DFT results

According to DFT-PBEsol, beryllia (F-43m, no. 216) has a ΔH_f of -2.83 eV/atom. Experimentally, BeO (P63mc) has a formation enthalpy of -3.16 eV/atom (298 K).

According to vdW-DF-cx, SnMgO₂ (P4mm, no. 99) has a ΔH_f of -1.86 eV/atom.

According to PET-MAD-S 1.6 (machine-learned potential), an atomically thin sheet of ordered NbS₁.₅Se₀.₅ has a ΔH_f of -1.15 eV/atom.

According to PET-OMat-S (machine-learned potential), SbAlNAs (P3m1, no. 156) has a ΔH_f of 0.05 eV/atom.